First-principles data

With transition-state theory on r2SCAN+rVV10, we obtain for the reaction MoO2Cl2 → MoO2Cl* + Cl* at a full inhibitor layer of aniline (bound by aniline → C6H6N* + ½ H2; 3.9 per nm²) on Mo(110)-(2×1)-O (0.5 ML, threefold hollow sites) (at a gas pressure of 10 Pa, in a 1.82 nm² simulation cell) (remark: not checked against measurements; from a constrained structure, not a true saddle; the inhibitors move aside, over an unknown barrier; the product can fall back, so it assumes a further step that takes 1 s; the top may be a constrained point on the way into the layer; with estimated vibrations) a base-10 logarithm of the per-site net rate in s⁻¹ at 250 °C, assuming no competing reactions of -15.4, a base-10 logarithm of the per-site net rate in s⁻¹ at 400 °C, assuming no competing reactions of -15.3 and a base-10 logarithm of the per-site net rate in s⁻¹ at 550 °C, assuming no competing reactions of -15.1.
With transition-state theory on r2SCAN+rVV10, we obtain for the reaction Ru(tmm)(CO)3 → Ru(tmm)(CO)2* + CO* (Ru(tmm)(CO)3 = tricarbonyl(trimethylenemethane)ruthenium) at a full inhibitor layer of benzenethiol (bound by PhSH → C6H5S* + ½ H2; 1.9 per nm²), less one molecule per cell, on clean Ru(0001) (at a gas pressure of 10 Pa, in a 1.57 nm² simulation cell) (remark: not checked against measurements; an unconfirmed saddle; the inhibitors move aside, over an unknown barrier; the product can fall back, so it assumes a further step that takes 1 s; with estimated vibrations) a base-10 logarithm of the per-site net rate in s⁻¹ at 150 °C, assuming no competing reactions of 1.4, a base-10 logarithm of the per-site net rate in s⁻¹ at 250 °C, assuming no competing reactions of 1.1 and a base-10 logarithm of the per-site net rate in s⁻¹ at 350 °C, assuming no competing reactions of 1.0.
With transition-state theory on optB88-vdW//r2SCAN+rVV10, we obtain for the reaction Co(CO)3(NO) → O* + C3CoNO3* on clean Cu(111) (at a gas pressure of 10 Pa, in a 0.88 nm² simulation cell) (remark: r2SCAN+rVV10 missed its lab check on sticking probabilities; the product can fall back, so it assumes a further step that takes 1 s) a base-10 logarithm of the per-site net rate in s⁻¹ at 150 °C, assuming no competing reactions of -3.1, a base-10 logarithm of the per-site net rate in s⁻¹ at 250 °C, assuming no competing reactions of -2.9, a base-10 logarithm of the per-site net rate in s⁻¹ at 350 °C, assuming no competing reactions of -4.3 and a base-10 logarithm of the per-site net rate in s⁻¹ at 450 °C, assuming no competing reactions of -5.7.
Calculations on the reaction O-H* + Hf(NMe2)4 → O-Hf(NMe2)3* + HNMe2 (Hf(NMe2)4 = tetrakis(dimethylamido)hafnium) at a full inhibitor layer of hexanethiol (bound by HexSH + OH* → C6H13S* + H2O; 4.2 per nm²), less one molecule per cell, on amorphous HfO2 with 6.7 OH per 100 Å² of surface (at a gas pressure of 10 Pa, in a 1.19 nm² simulation cell) with transition-state theory on ωB97M-V//r2SCAN+rVV10 (remark: not checked against measurements; from a constrained structure, not a true saddle; one patch of a glass that a learned potential made; the separated products may be too high; the top may be a constrained point on the way into the layer; with estimated vibrations) yield a base-10 logarithm of the per-site net rate in s⁻¹ at 150 °C, assuming no competing reactions of -14.0, a base-10 logarithm of the per-site net rate in s⁻¹ at 250 °C, assuming no competing reactions of -12.4 and a base-10 logarithm of the per-site net rate in s⁻¹ at 350 °C, assuming no competing reactions of -11.3.
With transition-state theory on rev-vdW-DF2//r2SCAN+rVV10, we obtain for the reaction AlHMe2 → C2H6Al* + H* (by C-H scission, on the surface's metal atoms; AlHMe2 = hydridodimethylaluminium) at a full inhibitor layer of butanethiol (bound by BuSH → C4H9S* + ½ H2; 5.6 per nm²) on clean TiN(100) surface (at a gas pressure of 10 Pa, in a 1.78 nm² simulation cell) (remark: not checked against measurements; an unconfirmed saddle; assumes that the H is carried off; its electronic state is in doubt; other bonds change too; the inhibitors move aside, over an unknown barrier; the reference layer relaxed to a lower form; with estimated vibrations) a base-10 logarithm of the per-site net rate in s⁻¹ at 150 °C, assuming no competing reactions of -24.6, a base-10 logarithm of the per-site net rate in s⁻¹ at 250 °C, assuming no competing reactions of -20.4 and a base-10 logarithm of the per-site net rate in s⁻¹ at 350 °C, assuming no competing reactions of -17.5.
Calculations on the reaction CoCp2 → C10H9Co* + H* (by C-H scission; CoCp2 = bis(cyclopentadienyl)cobalt) on bare W(110) (1.13 nm² cell, gas at 10 Pa) with transition-state theory on r2SCAN+rVV10 (remark: this method missed its lab check on sticking probabilities; the adsorbed molecule has a nearly broken bond) yield a base-10 logarithm of the per-site net rate in s⁻¹ at 150 °C, assuming no competing reactions of 4.3, a base-10 logarithm of the per-site net rate in s⁻¹ at 250 °C, assuming no competing reactions of 4.2, a base-10 logarithm of the per-site net rate in s⁻¹ at 350 °C, assuming no competing reactions of 4.2 and a base-10 logarithm of the per-site net rate in s⁻¹ at 450 °C, assuming no competing reactions of 4.2.
With transition-state theory on ωB97M-V//r2SCAN+rVV10, we obtain for the reaction [C6H6N]* + GaCl3 → Cl* + [C6H6N]GaCl2 at a full inhibitor layer of aniline (bound by aniline + OH* → C6H6N* + H2O; 4.5 per nm²) on amorphous Al2O3 with 7.2 OH per 100 Å² of surface (at a gas pressure of 10 Pa, in a 1.11 nm² simulation cell) (remark: not checked against measurements; an unconfirmed saddle; one patch of a glass that a learned potential made; the slab has a lower form; with estimated vibrations) a base-10 logarithm of the per-site net rate in s⁻¹ at 150 °C, assuming no competing reactions of -13.7, a base-10 logarithm of the per-site net rate in s⁻¹ at 250 °C, assuming no competing reactions of -11.5 and a base-10 logarithm of the per-site net rate in s⁻¹ at 350 °C, assuming no competing reactions of -10.0.
Calculations on the reaction Si-H* + MoCl5 → Si-Cl* + MoHCl4 at a full inhibitor layer of butanethiol (bound by BuSH + NH2* → C4H9S* + NH3; 3.4 per nm²), less one molecule per cell, on Si(100)-(2×1), with one NH2 and one H on each dimer, and every NH2 on the same side of the row (1.18 nm² cell, gas at 10 Pa) with transition-state theory on optB88-vdW//r2SCAN+rVV10 (remark: not checked against measurements; an electron may have moved between the precursor and the surface; with estimated vibrations) yield a base-10 logarithm of the per-site net rate in s⁻¹ at 250 °C, assuming no competing reactions of 2.6, a base-10 logarithm of the per-site net rate in s⁻¹ at 400 °C, assuming no competing reactions of 1.9 and a base-10 logarithm of the per-site net rate in s⁻¹ at 550 °C, assuming no competing reactions of 1.5.
With transition-state theory on optB88-vdW//r2SCAN+rVV10, we obtain for the reaction N-H* + Cu(hfac)2 → N-Cu(hfac)* + Hhfac (Cu(hfac)2 = bis(hexafluoroacetylacetonato)copper) on amorphous Si3N4, surface groups: 4.3 NH2/nm² + 4.3 NH/nm² (at a gas pressure of 10 Pa, in a 2.33 nm² simulation cell) (remark: r2SCAN+rVV10 missed its lab check on sticking probabilities; a lower, reacted state exists; an unconfirmed saddle; its edge-sharing tetrahedra may be unusually reactive; one patch of a glass that a learned potential made; the saddle may be that of another motion; the slab has a lower form; with estimated vibrations) a base-10 logarithm of the per-site net rate in s⁻¹ at 150 °C, assuming no competing reactions of -2.6, a base-10 logarithm of the per-site net rate in s⁻¹ at 250 °C, assuming no competing reactions of 1.1, a base-10 logarithm of the per-site net rate in s⁻¹ at 350 °C, assuming no competing reactions of 2.3 and a base-10 logarithm of the per-site net rate in s⁻¹ at 450 °C, assuming no competing reactions of 1.8.
With transition-state theory on optB88-vdW//r2SCAN+rVV10, we obtain for the reaction [C2H5O]* + HfCl4 → Cl* + [C2H5O]HfCl3 at a full inhibitor layer of ethanol (bound by EtOH → C2H5O* + ½ H2; 7.8 per nm²) on distorted bare cubic TaN(100) surface (at a gas pressure of 10 Pa, in a 1.54 nm² simulation cell) (remark: not checked against measurements; a structure isn't fully relaxed; from a constrained structure, not a true saddle; its electronic state is in doubt; the final products' energy is unknown; the ideal slab's distortion is peculiar to this cell; with estimated vibrations) a base-10 logarithm of the per-site net rate in s⁻¹ at 150 °C, assuming no competing reactions of -54.6, a base-10 logarithm of the per-site net rate in s⁻¹ at 250 °C, assuming no competing reactions of -44.4 and a base-10 logarithm of the per-site net rate in s⁻¹ at 350 °C, assuming no competing reactions of -37.4.
With transition-state theory on r2SCAN+rVV10, we obtain for the reaction MoCl5 → MoCl4* + Cl* at a full inhibitor layer of bis(dimethylamino)dimethylsilane (bound by SiMe2(NMe2)2 → SiC4H12N* + C2H6N*; 1.3 per nm²) on bare C54-phase TiSi2(001) (at a gas pressure of 10 Pa, in a 1.57 nm² simulation cell) (remark: not checked against measurements; from a constrained structure, not a true saddle; other bonds change too; the inhibitors move aside, over an unknown barrier; the product can fall back, so it assumes a further step that takes 1 s; the slab has a lower form; with estimated vibrations) a base-10 logarithm of the per-site net rate in s⁻¹ at 250 °C, assuming no competing reactions of -0.4, a base-10 logarithm of the per-site net rate in s⁻¹ at 400 °C, assuming no competing reactions of 0.1 and a base-10 logarithm of the per-site net rate in s⁻¹ at 550 °C, assuming no competing reactions of 0.5.
With transition-state theory on optB88-vdW//r2SCAN+rVV10, we obtain for the reaction MoOCl3* + H2 → MoHOCl2* + HCl on amorphous Ta2O5 with 4.7 OH/nm², functionalized by O-H* + MoOCl4 → O-MoOCl3* + HCl (at a gas pressure of 10 Pa, in a 1.27 nm² simulation cell) (remark: not checked against measurements; a lower path may exist; one patch of a glass that a learned potential made; the precursor's own reaction is doubtful; the slab has a lower form) a base-10 logarithm of the per-site net rate in s⁻¹ at 150 °C, assuming no competing reactions of -9.9, a base-10 logarithm of the per-site net rate in s⁻¹ at 250 °C, assuming no competing reactions of -7.5, a base-10 logarithm of the per-site net rate in s⁻¹ at 350 °C, assuming no competing reactions of -5.9 and a base-10 logarithm of the per-site net rate in s⁻¹ at 450 °C, assuming no competing reactions of -4.8.
With transition-state theory on rev-vdW-DF2//r2SCAN+rVV10, we obtain for the reaction O-H* + Ir(acac)3 → O-Ir(acac)2* + Hacac (Ir(acac)3 = tris(acetylacetonato)iridium) at a full inhibitor layer of (dimethylamino)trimethylsilane (bound by SiMe3(NMe2) + H* → SiC3H9* + C2H7N; 2.8 per nm²), less one molecule per cell, on amorphous SiO2 with 4.1 OH per 100 Å² of surface (at a gas pressure of 10 Pa, in a 1.45 nm² simulation cell) (remark: not checked against measurements; from a constrained structure, not a true saddle; one patch of a glass that a learned potential made; the slab has a lower form; the top may be a constrained point on the way into the layer; with estimated vibrations) a base-10 logarithm of the per-site net rate in s⁻¹ at 150 °C, assuming no competing reactions of -17.1, a base-10 logarithm of the per-site net rate in s⁻¹ at 250 °C, assuming no competing reactions of -14.7 and a base-10 logarithm of the per-site net rate in s⁻¹ at 350 °C, assuming no competing reactions of -13.1.
With transition-state theory on optB88-vdW//r2SCAN+rVV10, we obtain for the reaction O-H* + Ru(cymene)(chd) → O-Ru(chd)(cymene·H)* (Ru(cymene)(chd) = (1,3-cyclohexadiene)(p-cymene)ruthenium) on w-CoO(0001) with a bridging OH density of 5.7 × 10¹⁴ cm⁻² (Co native oxide model) (at a gas pressure of 10 Pa, in a 1.40 nm² simulation cell) (remark: r2SCAN+rVV10 missed its lab check on sticking probabilities; a lower path may exist; the product can fall back, so it assumes a further step that takes 1 s; this method nearly closes the oxide's gap; with estimated vibrations) a base-10 logarithm of the per-site net rate in s⁻¹ at 150 °C, assuming no competing reactions of -11.0, a base-10 logarithm of the per-site net rate in s⁻¹ at 250 °C, assuming no competing reactions of -11.7, a base-10 logarithm of the per-site net rate in s⁻¹ at 350 °C, assuming no competing reactions of -12.4 and a base-10 logarithm of the per-site net rate in s⁻¹ at 450 °C, assuming no competing reactions of -12.9.
With transition-state theory on rev-vdW-DF2//r2SCAN+rVV10, we obtain for the reaction Ru(chd)(CO)2* + H2 → Ru(chd)(CO)(H2)* + CO on amorphous MoO3 with 4.1 OH per nm² (a model of molybdenum's native oxide), carrying the product of Ru(chd)(CO)3 → Ru(chd)(CO)2* + CO (at a gas pressure of 10 Pa, in a 1.46 nm² simulation cell) (remark: not checked against measurements; an approximate top, which may be no true saddle; one patch of a glass that a learned potential made; the precursor's own reaction is doubtful; with estimated vibrations) a base-10 logarithm of the per-site net rate in s⁻¹ at 150 °C, assuming no competing reactions of -16.0, a base-10 logarithm of the per-site net rate in s⁻¹ at 250 °C, assuming no competing reactions of -12.5, a base-10 logarithm of the per-site net rate in s⁻¹ at 350 °C, assuming no competing reactions of -10.1 and a base-10 logarithm of the per-site net rate in s⁻¹ at 450 °C, assuming no competing reactions of -8.3.
Calculations on the reaction O-H* + MoO2Cl2 → O-MoO2Cl* + HCl at a full inhibitor layer of butanethiol (bound by BuSH + OH* → C4H9S* + H2O; 3.0 per nm²) on hydroxylated monoclinic ZrO2(-111), with 4.5 bridging OH per nm² (1.33 nm² cell, gas at 10 Pa) with transition-state theory on HSE06-D3(BJ)//r2SCAN+rVV10 (remark: not checked against measurements; from a constrained structure, not a true saddle; the products lie above the transition state; the separated products may be too high; with estimated vibrations) yield a base-10 logarithm of the per-site net rate in s⁻¹ at 250 °C, assuming no competing reactions of 2.6, a base-10 logarithm of the per-site net rate in s⁻¹ at 400 °C, assuming no competing reactions of 4.1 and a base-10 logarithm of the per-site net rate in s⁻¹ at 550 °C, assuming no competing reactions of 4.1.